Calculated properties

Within r2SCAN, the P-Hf pair (P(Si)–Hf(Si)) in beta-Si₃N₄ (in the q = -3 charge state) (remark: such values missed their lab check) is found to have an initial-state ΔBE(Si 2p) vs. defect-free crystal (single atom at r = 3.7 Å from defect center) of -1.17 eV, an initial-state ΔBE(Si 2p) vs. defect-free crystal (single atom at r = 3.9 Å from defect center) of -1.00 eV, an initial-state ΔBE(N 1s) vs. defect-free crystal (single atom at r = 4.0 Å from defect center) of -2.22 eV and an initial-state ΔBE(Si 2p) vs. defect-free crystal (single atom at r = 4.7 Å from defect center) of -2.07 eV.
A Zn atom (neighbours O at 1.92, 1.97 and 2.01 Å; H at 1.63 Å; nearest metal Zn at 2.93 Å; 1.63 Å from the defect) at an O vacancy holding one H (charge -1; as H on metal; the missing O was bonded to 4 Zn; nearest metals Zn at 1.9 Å, Zn at 2.0 Å, Zn at 2.1 Å, Zn at 2.2 Å and Zn at 3.4 Å) in amorphous ternary oxide containing gallium and zinc in a mole ratio of 1 to 5 was studied in HSE06 on r2SCAN geometries (remark: such values missed their lab check; a learned potential made the glass; it may ionize in a larger cell; metals trap two of the electrons, and in HSE06 such forms are almost never as stable as charge +1), where its ⁶⁷Zn quadrupole coupling constant (C_Q) equals 14.0 MHz and its electric field gradient asymmetry parameter equals 0.80.
Ca on Ga's site next to P on N's site in wurtzite GaN (P63mc) (charge 0, spin 1/2, about C3v symmetry, nucleus: Ga with 3 N at 1.91 to 1.95 Å and 1 P at 2.23 Å, 2.23 Å from the atom with the most spin, mean of 3 alike) was studied in HSE06 (remark: the isotropic part lacks core polarization), where its isotropic hyperfine parameter a(⁶⁹Ga) equals -54.4 MHz and its ⁶⁹Ga anisotropic hyperfine parameter b (A∥ = a + 2b) equals 1.49 MHz.
the reaction Ru(CH3CH)Cp(CO)2* → RuCp(CO)2* + CH3CH* on Ru(10-11) was studied in harmonic transition-state theory on RPBE//rev-vdW-DF2 (remark: an adsorbate's ring lies on the surface, and has nearly left its metal; a lower path, on which other bonds change too, may exist), where its log10(k_f/s⁻¹) at 200 °C equals 11.3, its log10(k_f/s⁻¹) at 300 °C equals 11.7 and its log10(k_f/s⁻¹) at 400 °C equals 11.9.
An O atom (bonded to 3 Ga; 3.46 Å from the defect) at an O vacancy (charge +2; the missing O was bonded to 3 Ga; nearest metals Ga at 2.3 Å, Ga at 2.3 Å, Ga at 2.5 Å, Ga at 3.1 Å and Ga at 3.1 Å) in Ga₂O₃ with an amorphous structure was studied in HSE06 on r2SCAN geometries (remark: such values missed their lab check; a learned potential made the glass), where its ¹⁷O quadrupolar coupling constant C_Q equals 6.48 MHz.
An O atom (in C2H7GaNO; bonded to H and Ga) of the adsorbed product of the step O-Ga(NMe2)2* + H2O → O-Ga(NMe2)(OH)* + HNMe2 (earlier: Ga(NMe2)3 monomer binds at O-H and loses NMe2 as HNMe2) on hydroxylated wurtzite ZnO(0001), with 5.6 bridging OH per nm² (coverage 0.92 per nm²) was studied in PBEsol ΔSCF on r2SCAN+rVV10 geometries (remark: its lab check passed, but had no case like this; the slab has an unscreened polarization field; the slab's own field lowers the top's lines by roughly 0.2 eV against the substrate's; the product may have lower forms), where its O 1s BE (vs. E_vac of the adsorbate-free surface, one-point calibration to experiment) equals 534.45 eV and its XPS chemical shift of O 1s from the substrate component equals 0.92 eV.
Within r2SCAN, Al vacancy migration in intermetallic Ni₂Al₃ (P3̄m1) (self-diffusion, rich conditions limited only by precipitation of the pure elements or spontaneous vacancies, not by secondary compounds) (remark: this method missed its lab check; diffusion in real samples may be far faster) is found to have a diffusion activation energy at the equilibrium vacancy concentration under Ni-rich conditions of 2.88 eV and a diffusion activation energy at the equilibrium vacancy concentration under Al-rich conditions of 3.94 eV.
Within DD-r2SCAN, N on O's site in HfO2 (Pca21) (on the O site with 3 Hf neighbours at a mean 2.10 Å, net spin 0 μB at charge +3 and 1 μB at charge +2) (remark: it has rearranged away from the named sites; a lower electronic state was found; such values missed their lab check) is found to have a relaxation energy in charge state +3, from the equilibrium geometry of charge state +2 of 2.37 eV and a relaxation energy in charge state +2, from the equilibrium geometry of charge state +3 of 4.13 eV.
An ordered monolayer of the thiol C4H10S (R-SH → RS* + ½ H2, R = butyl) on bare tetragonal W2N(001), of the β-Mo2N type (5.46 molecules per nm², 1 per cell) was studied in optB88-vdW on rev-vdW-DF2 geometries (remark: not checked against measurements; noisy by about 0.05 eV), where its φ (uncoated substrate) equals 4.23 eV.
A Bi-on-Ti substitution (Bi(Ti)) in tetragonal BaTiO₃ (P4mm) was studied in r2SCAN with HSE06 band edges (remark: the perfect host is probably unstable at 0 K; this method missed its lab check on levels), where its zero-phonon line for hole capture in charge state -1 equals 1.69 eV, its reorganization energy for hole capture by the q = -1 defect equals 0.74 eV, its mean phonon energy ħω for hole capture at q = -1 equals 87 meV, its lower limit of the Huang-Rhys parameter for hole capture at q = -1 equals 8.5, its classical activation energy for non-radiative capture of a hole by the defect with charge -1 equals 0.31 eV and its emission FWHM at 300 K for hole capture in charge state -1 equals 0.62 eV.
A surface Cu atom (bonded to 9 Cu, and to Al of the adsorbate; level with the adsorbate-free surface's top heavy atom; one of 3 alike) beside intact adsorbed AlMe on bare (111)-oriented copper surface (1.14 nm⁻² coverage) was studied in PBEsol ΔSCF on r2SCAN+rVV10 geometries (remark: its lab check passed, but had no case like this), where its binding energy of the Cu 2p3/2 photoemission line (zero at the Fermi level, calibrated using one measured line) equals 932.98 eV and its XPS chemical shift of Cu 2p3/2 from the substrate component equals 0.17 eV.
Within HSE06, a W interstitial (Wᵢ) in cubic La₂O₃ (Ia3̄) is found to have a W–O nearest-neighbour bond length for charge 0 of 2.33 Å.